Calculated properties

Calculations on HfTiS2Se2 (P-3m1, No. 164) with PBE+D3(BJ) yield a lattice constant a of 3.539 Å and a lattice constant c of 11.57 Å.

Calculations on ordered Ga1.5Al0.5S3 (R3, No. 146) with r2SCAN yield a lattice constant a of 6.115 Å and a lattice constant c of 16.59 Å.

Calculations on a thin (0001)-oriented layer of Cu3Sn (about 9 Å thick) with PBE yield a lattice constant a of 5.600 Å, a mean distance to the nearest neighbour of 2.642 Å and a height between the outermost atoms of 6.838 Å.

With PBEsol, we obtain for a thin (001)-oriented layer of ZrPt (about 8 Å thick) a lattice constant a of 3.393 Å, a lattice constant b of 10.31 Å, a mean distance to the nearest neighbour of 2.681 Å and a height between the outermost atoms of 6.254 Å.

Calculations on HfSnS4 (P3m1) with rev-vdW-DF2 yield a lattice constant a of 3.648 Å and a lattice constant c of 11.82 Å.

Calculations on the La_Y defect in cubic Laves phase YRh2 (25% La) with r2SCAN yield a lattice constant a of 7.546 Å, a mean distance from the doped site to its 16 nearest neighbours of 3.181 Å and a change in volume per atom of 1.705 %.

Calculations on Cd substituting for Bi in BiRuO3 (R3c) (1 in 6) with PBEsol yield a lattice constant a of 5.688 Å, a lattice constant c of 12.53 Å, a mean distance from the doped site to its 6 nearest neighbours of 2.499 Å and a change in volume per atom of -0.675 %.

With r2SCAN+D3(BJ), we obtain for the Te_Se defect (site 1 of 2) in WSeS (C2/m, No. 12) (1 in 8) a lattice constant a of 26.45 Å, a lattice constant b of 3.244 Å, a lattice constant c of 5.601 Å, a mean distance from the doped site to its 3 nearest neighbours of 2.706 Å and a change in volume per atom of 1.861 %.

With PBE, we obtain for the Sn_Ga defect in GaAlNP (Pmm2, No. 25) (1 in 8) a lattice constant a of 3.518 Å, a lattice constant b of 3.621 Å, a lattice constant c of 4.962 Å, a mean distance from the doped site to its 4 nearest neighbours of 2.334 Å and a change in volume per atom of 1.877 %.

Calculations on Ta2Mo2AsP3 (Cm, No. 8) with PBEsol yield a lattice constant a of 11.70 Å, a lattice constant b of 3.303 Å, a lattice constant c of 6.547 Å, a density of 9.863 g/cm³, a mean distance to the nearest neighbour of 2.483 Å and a β of the conventional cell of 106.2 °.

Calculations on the Bi_Sn defect (next to 6 S) in ordered SnS1.75Te0.25 (R3m, No. 160) (1 in 8) with PBEsol yield a lattice constant a of 7.487 Å, a lattice constant c of 18.29 Å, a mean distance from the doped site to its 6 nearest neighbours of 2.777 Å and a change in volume per atom of 1.385 %.

Calculations on B1 LiCl with PBE yield a lattice constant a of 5.145 Å, a density of 2.068 g/cm³, a mean distance to the nearest neighbour of 2.572 Å and a shortest distance between two atoms of 2.572 Å. Experimentally, it has a = 5.14 Å (298 K) and a density of 2.07 g/cm³ (rock-salt).

With r2SCAN, we obtain for Zr3Ti11MoN15 (Cm) a lattice constant a of 10.12 Å, a lattice constant b of 9.170 Å and a lattice constant c of 7.484 Å.

Calculations on the Ta_Sn defect in BaPbSn2O6 (I-42m, No. 121) (1 in 6) with PBE yield a lattice constant a of 5.882 Å, a lattice constant c of 8.436 Å, a mean distance from the doped site to its 6 nearest neighbours of 2.015 Å and a change in volume per atom of 1.566 %.

Calculations on the Si_Ge defect (site 1 of 2) in YGe2NbO8 (I-4, No. 82) (1 in 4) with PBEsol yield a lattice constant a of 4.833 Å, a lattice constant c of 10.64 Å, a mean distance from the doped site to its 4 nearest neighbours of 1.679 Å and a change in volume per atom of -1.656 %.

Calculations on the Ge_Al defect in layered hexagonal AlN (P6_3/mmc, No. 194) (1 in 16) with PBE yield a lattice constant a of 3.330 Å, a lattice constant c of 4.229 Å, a mean distance from the doped site to its 5 nearest neighbours of 2.071 Å and a change in volume per atom of 2.107 %.